At the DFT-PBEsol level, ordered TiSn0.5Ge0.5O4 in P-1 (remark: doubtful: the cell and its end members may not have kept one structure) shows a mixing energy relative to Sn3GeO8 and Ti3GeO8 in the C2/m structure of 27.40 meV per atom.